DFT results

According to PBEsol, ordered Ti₁.₅Zr₁.₅Au (R32) has a calculated energy gap of 0.0 eV.
According to SCAN, B₆N₅Sb (Pmm2) has a calculated energy gap of 0.0 eV.
At the r²SCAN+rVV10 level, Y4RuZn3 (P4/mmm) shows a calculated energy gap of 0.0 eV.
At the GW (G0W0 from r²SCAN) level, CsScCdBr₆ (P312) (at the lattice parameters of CsScCdCl₆) shows a calculated energy gap of 5.8 eV.
At the HISS+SOC level, orthorhombic VIr shows a calculated energy gap of 0.0 eV.
According to HSE06, Cu₂ZnHfS₄ (I-42m) has a calculated energy gap of 2.4 eV.
At the HSE06 level, cubic Na₃Sb (Fm-3m) shows a calculated energy gap of 1.0 eV. Experiment gives Na3Sb (hexagonal, Na3As type, P63/mmc) a band gap of 1.1 eV (n-type).
According to ωB97X, RbCa2Cl5 (Immm) (at 3 GPa) has a calculated energy gap of 11.4 eV.
According to HISS, AgZr₃ (I4/mmm) has a calculated energy gap of 0.0 eV.
According to LDA, Ba₂PtZnN (P4/mmm) has a calculated energy gap of 0.0 eV.
According to HSE06, Y₃Ni₂O₆ (I4/mmm) has a calculated energy gap of 0.0 eV.
According to r2SCAN, CrB-type NiB (applied [010]–[100] shear of +3%) has a calculated energy gap of 0.0 eV. Experimentally, unstrained NiB (Cmcm) has a band gap of 0 eV (metallic, no gap).
At the HSEsol level, Na2TaBiO6 (R3) (at 2 GPa) shows a calculated energy gap of 2.8 eV.
According to HSE06, MgCd₂Zn₃Te₆ (P3m1) has a calculated energy gap of 1.8 eV.
According to HISS, Ga₃NPSb (P3m1) has a calculated energy gap of 0.0 eV.
According to r²SCAN+rVV10, PtRhCu6 (P4/mmm) has a calculated energy gap of 0.0 eV.